Simulation summary

According to r2SCAN+rVV10, CuHg2GaTe4 (I-4, tetragonal) has a bulk modulus of 50 GPa.